First-principles data

Calculations on the surface step Rh(CH2CHCHCH2)* + O* → Rh(CH2CHCHCH)* + OH* on the (100) face of rhodium with harmonic transition-state theory on r²SCAN+rVV10//rev-vdW-DF2 (remark: the same calculation in rev-vdW-DF2 missed its lab check on barriers) yield a base-10 logarithm of the per-site forward rate constant in s⁻¹ at 200 °C and unit coverages of -0.4, a base-10 logarithm of the per-site forward rate constant in s⁻¹ at 300 °C and unit coverages of 1.9, a base-10 logarithm of the per-site forward rate constant in s⁻¹ at 400 °C and unit coverages of 3.4 and a base-10 logarithm of the per-site reverse rate constant in s⁻¹ at 300 °C and unit coverages of 0.7.